* Ir8Te5S7 (P1), -1.2% biaxial strain in the (001) plane: r²SCAN strong optical absorption onset E_onset at 10 μm⁻¹ 1.129 eV, optical reflectivity at a wavelength of 589 nm 48.96 %, refractive index at a wavelength of 589 nm 4.504, 589 nm extinction coefficient 2.237, refractive index at a wavelength of 193 nm 1.873, 193 nm extinction coefficient 2.130
* BaRhO6Br (P312): GGA-PBEsol single-crystal elastic constant C44 36.91 GPa, Poisson's ratio (Voigt–Reuss–Hill average) 0.311, isotropic aggregate V_P 5.348 km s⁻¹, v_t (polycrystal) 2.800 km s⁻¹, elastic Debye temperature θ_D 380.6 K
* magnesium titanium oxide Mg6TiO8 (Fm-3m): HSE06 computed VBM–CBM gap 5.5 eV
* TiTaAl (P63/mmc): PET-OMAD-S (machine-learned potential) V/N 16 Å³/atom
* N (P-1), -1.5% uniaxial strain along [010]: rev-vdW-DF2 lattice constant a 3.975 Å, unit cell dimension b 3.888 Å, unit-cell parameter c 5.257 Å, crystallographic density D_x 1.145 g/cc, average distance from each atom to its closest neighbor 1.111 Å, shortest N–neighbor distance in the first coordination shell 1.111 Å [experiment: unstrained N2 (cubic, Pa-3): density 1.03 g/cm³ (20 K)]
* A15 Nb3Sn (Pm-3n), +3% biaxial strain in the (001) plane: WC computed VBM–CBM gap 0.0 eV [experiment: unstrained Nb3Sn (A15, Pm-3n): band gap 0 eV (a metal, no gap)]
* AlInPSb (P21/m), (001)-plane biaxial strain: +2%: LDA DOS near E_F (about ±0.2 eV) 0.344 states/eV per atom
* TiW3S7Te (P3m1): HSE06+D3(BJ) (remark: doubtful: it includes the strain energy of another functional's geometry) E_form -0.9 eV atom⁻¹
* lutetium indium carbide Lu3InC (Pm-3m): GGA-PBEsol V/N 21 Å³/atom
* hafnium nitride Hf4N3 (C2/m), (001)-plane biaxial strain: -2%: PET-OMAD-S (machine-learned potential) V/N 13 Å³/atom
* Sc2PdAl4Ge2 (I4/mmm): PET-OMat-S (machine-learned potential) V/N 18 Å³/atom
* Pb6SnSTe6 (R3m): r²SCAN crystallographic density D_x 7.708 g/cc, average distance from each atom to its closest neighbor 3.192 Å, lattice constant a 4.547 Å, unit-cell parameter c 77.94 Å, mean distance d_avg of the 6 nearest atoms from the Sn site 3.189 Å
* W-Ni-Co-Cu compound WNiCoCu (F-43m): RPA@PBEsol (remark: doubtful: it includes the strain energy of another functional's geometry) E_form 0.2 eV atom⁻¹
* Ag2BeSiS4 (P1): HSE06 crystallographic density D_x 4.098 g/cc, average distance from each atom to its closest neighbor 2.194 Å, lattice constant a 6.262 Å, unit cell dimension b 6.257 Å, unit-cell parameter c 12.68 Å
* MnCo (Pm-3m), +1.5% uniaxial strain along [001]: PBEsol+SOC magnetic moment 2.0 μ_B/atom
* Pr-Ni compound PrNi5 (P6/mmm), (0001)-plane biaxial strain: +1.6%: PBEsol+SOC (remark: doubtful) maximum local spin moment 1.657 Bohr magnetons
* Hf2TiWAlN5 (Imm2): MACE-MPA-0 (machine-learned potential) (remark: without LO-TO splitting) highest Γ-point phonon frequency 545 cm-1
* yttrium scandium indium nitride YSc4InN6 (P3m1): GGA-PBEsol bulk modulus K 198 GPa
* ZnPb3S2Se2 (P3m1): r²SCAN V/N 32 Å³/atom
* Pt-Ag compound Pt3Ag7 (C2/m): EAM (force field) V/N 16 Å³/atom
* Pt4Ce3Ge2Si2 (Immm): GGA-PBEsol maximum distance from Ge to its first-shell neighbors 2.464 Å
* Zr-V-Mo compound Zr2V3Mo2 (R-3m): r²SCAN DOS near E_F (about ±0.2 eV) 1.287 states/eV per atom
* Sc-Pt-Au compound ScPtAu7 (Imm2): SevenNet-0 (machine-learned potential) E_form -0.3 eV atom⁻¹
* CsCl-type InRh, (001)-plane biaxial strain: +3%: GGA-PBEsol DOS near E_F (about ±0.2 eV) 0.530 states/eV per atom, ⟨v_F⟩ 4.234 10⁵ m/s, total energy per atom referenced to zero strain 10.90 meV atom⁻¹, mean in-plane normal stress in the tension-positive convention 5.154 GPa